We ran optB86b-vdW on Ga2Al2SeS5 (Pc) and found that its net moment is 0.0 μB per atom.

When Ru2AlSi2 (P4/mmm) is calculated with r²SCAN, the energy of formation is -0.7 eV per atom.

When Lu3Y2Pt2In (Cmcm) is calculated with r²SCAN, the net moment is 0.0 μB per atom.

When Cs3Br2 (R-3m) is calculated with vdW-DF3-opt2, the density is 3.19 g/cm³, the energy above competing phases is 30 meV/atom and the states at Fermi level is 0.27 per eV per atom.

When TiW2B4 (P42/mmc) is calculated with r²SCAN, the density is 11.42 g/cm³, the energy above competing phases is 16 meV/atom, the cohesive energy is 7.16 eV/atom and the states at Fermi level is 0.28 per eV per atom.

When YNiCu (Imm2) is calculated with r²SCAN, the density is 6.89 g/cm³, the energy above competing phases is 31 meV/atom, the cohesive energy is 4.50 eV/atom and the states at Fermi level is 0.55 per eV per atom.

When a K2LiP(0001) slab (P6_3/mmc) is calculated with r²SCAN+rVV10, the semilocal ionisation energy is 1.72 eV and the semilocal electron affinity is 0.63 eV.

When a L21 Ni2ZrAl(111) slab (spin polarization neglected) is calculated with PBE, the surface energy is 1.9 J/m².

We ran r²SCAN+rVV10, averaged at 300 K on InCl3 (indium trichloride) (C2/m) and found that its mean hole mass is 3.18 mₑ.

When Ca2RhSi2 (C2/m) is calculated with r²SCAN, the volume is 21 Å³ per atom.

We ran r²SCAN on Rb2Li3InS4 (Ibam) and found that its net moment is 0.0 μB per atom.

We ran r²SCAN on YCoNi (Imma) and found that its volume is 15 Å³ per atom.

We ran r²SCAN on BAs, doped with 10^16.7 cm⁻³ Si, grown at 825 °C with anion share 0 and 10^0 bar of hydrogen, annealed at 600 °C (remark: an upper limit) and found that its log10 of the compensating charge per cm³ is 12.

We ran r²SCAN on Mg2PtZn (Fm-3m) and found that its volume is 16 Å³ per atom.

We ran r²SCAN on ZrGaSb (Cmcm) and found that its density is 7.31 g/cm³, its cohesive energy is 4.13 eV/atom and its states at Fermi level is 0.439 per eV per atom.

We ran r²SCAN on Ru6SiP2 (P-62m) and found that its volume is 13 Å³ per atom.